Simulation summary

Task: estimate the DFT-r2SCAN result for Hf on Si's site next to a vacancy of O in α-quartz SiO2 (space group P3221) (net spin 0 μB at charge +2 and 1 μB at charge +1, in a metastable form at charge +1) (remark: it has rearranged away from the named sites; one charge is never the lowest (negative U); an unsure charge correction; one vibration describes it poorly; such values missed their lab check).
Answer: electron–phonon coupling strength (Huang–Rhys factor) in charge state +2, from the geometry of charge state +1 59, effective vibrational energy ħΩ of the charge +2 state along the +2/+1 configuration coordinate 19 meV and effective vibrational energy ħΩ of the charge +1 state along the +2/+1 configuration coordinate 19 meV

Task: estimate the HISS result for a carbon atom occupying an oxygen lattice site in monoclinic hafnium oxide (space group P2_1/c) (O site in a shell of 4 Hf, mean radius 2.20 Å, charge states 0 and -1 with net moments of 0 μB and 1 μB respectively) (remark: one charge is never the lowest (negative U); a lower electronic state was found; one vibration describes it poorly; such values missed their lab check).
Answer: electron–phonon coupling strength (Huang–Rhys factor) in charge state 0, from the geometry of charge state -1 48, effective vibrational energy ħΩ of the charge 0 state along the 0/-1 configuration coordinate 40 meV and effective vibrational energy ħΩ of the charge -1 state along the 0/-1 configuration coordinate 31 meV

Q: What does DFT-r2SCAN give for Se on N's site in beta-Si3N4 (space group P63/m) (on the N site with 3 Si neighbours at a mean 1.73 Å, net spin 0 μB at charge +1 and 1 μB at charge 0, in a metastable form at charge +1) (remark: one charge is never the lowest (negative U); one vibration describes it poorly; such values missed their lab check)?
A: The electron–phonon coupling strength (Huang–Rhys factor) in charge state +1, from the geometry of charge state 0 is 58, the effective vibrational energy ħΩ of the charge +1 state along the +1/0 configuration coordinate is 40 meV, the effective vibrational energy ħΩ of the charge 0 state along the +1/0 configuration coordinate is 33 meV and the photoluminescence linewidth at 0 K for recombination of a valence-band hole with the defect in charge state 0 is 0.55 eV.

Q: What does DD-r²SCAN give for an antimony atom occupying a gallium lattice site in hexagonal gallium nitride (spin-polarized, total moment 1 μB at charge state +1 and 0 μB at charge state 0) (remark: one vibration describes it poorly; such values missed their lab check)?
A: The electron–phonon coupling strength (Huang–Rhys factor) in charge state +1, from the geometry of charge state 0 is 40, the effective vibrational energy ħΩ of the charge +1 state along the +1/0 configuration coordinate is 34 meV, the electron–phonon coupling strength (Huang–Rhys factor) in charge state 0, from the geometry of charge state +1 is 20, the effective vibrational energy ħΩ of the charge 0 state along the +1/0 configuration coordinate is 32 meV and the photoluminescence linewidth at 0 K for recombination of a valence-band hole with the defect in charge state 0 is 0.47 eV.

Q: What does HISS give for interstitial C in alpha-Al2O3 (space group R-3c) (net spin 1 μB at charge +1 and 0 μB at charge 0, in a metastable form at charge 0) (remark: one charge is never the lowest (negative U); one vibration describes it poorly; such values missed their lab check)?
A: The electron–phonon coupling strength (Huang–Rhys factor) in charge state +1, from the geometry of charge state 0 is 26, the effective vibrational energy ħΩ of the charge +1 state along the +1/0 configuration coordinate is 93 meV, the electron–phonon coupling strength (Huang–Rhys factor) in charge state 0, from the geometry of charge state +1 is 45, the effective vibrational energy ħΩ of the charge 0 state along the +1/0 configuration coordinate is 68 meV and the photoluminescence linewidth at 0 K for recombination of a valence-band hole with the defect in charge state 0 is 0.58 eV.

Task: estimate the DFT-HSE06 result for the complex formed by carbon in an interstitial position and a gallium substitutional in c-silicon (spin magnetic moments of 0 and 1 μB in charge states +1 and 0, respectively, metastable in charge state 0) (remark: it has rearranged away from the named sites; one vibration describes it poorly; from an extrapolated curve; such values missed their lab check).
Answer: electron–phonon coupling strength (Huang–Rhys factor) in charge state 0, from the geometry of charge state +1 33

Q: What does HISS give for antisite zinc on the indium sublattice in monoclinic InGaZnO4 (IGZO) (space group P2/m) (cation-ordered model, 6-fold O-coordinated In site, mean neighbour distance 2.19 Å, spin moment 2 μB at charge +1 and 1 μB at charge 0) (remark: one vibration describes it poorly; from an extrapolated curve; such values missed their lab check)?
A: The electron–phonon coupling strength (Huang–Rhys factor) in charge state +1, from the geometry of charge state 0 is 41.